First-principles data

CsLaS2 (R-3m) / N12-SX / calculated band gap: 3.43 eV
ZrTi6Sb6 (P6/mmm), (10-11) surface, 8.6 Å film / HSE06 / calculated band gap: 0.00 eV
MnBiS2Cl (#62), (010)-oriented surface, 3.8 Å film / HSE06 (remark: not the ground state) / calculated band gap: 2.85 eV
Sc6Sn2O, (0001) thin film, about 10 Å thick (on the ordered crystal's own axes) / optB88-vdW / calculated band gap: 0.00 eV
silver metaborate (#15), (001)-oriented surface, 9.5 Å film / PBEsol / calculated band gap: 1.98 eV
dimanganese arsenide (#216), (110)-oriented surface, 5.8 Å film / mBEEF (remark: doubtful) / calculated band gap: 0.00 eV
LaHBr2 (#194), nanosheet, 2 layers / HSEsol / calculated band gap: 4.96 eV
BaMgBiH (#156), (11-20)-oriented surface, 7.2 Å film / HISS / calculated band gap: 2.07 eV
CaSnF6 (#225), (001)-oriented surface, 12.7 Å film / PBEsol / calculated band gap: 5.09 eV
Ti5Mn4Fe (#123), (101)-oriented surface, 11.5 Å film / r2SCAN (remark: doubtful) / calculated band gap: 0.00 eV
Mn2ZnO6 (#162), (10-10)-oriented surface, 12.4 Å film / PBEsol+DMFT / calculated band gap: 0.00 eV
Co5NiGa6, (010) film, about 12 Å thick ({110} on the underlying cubic axes) / PBEsol / calculated band gap: 0.00 eV